Computed values

Zr(NEtMe)4 adsorbed on α-cristobalite SiO2(101) with 4.9 single silanols per nm², associative (non-dissociative) adsorption at 0.61 nm⁻² by rev-vdW-DF2//r²SCAN+rVV10 (remark: the same calculation in r2SCAN+rVV10 missed its lab check; at best metastable, as a reacted form is lower in r2SCAN+rVV10) => adsorption energy (negative if bound) -1.00 eV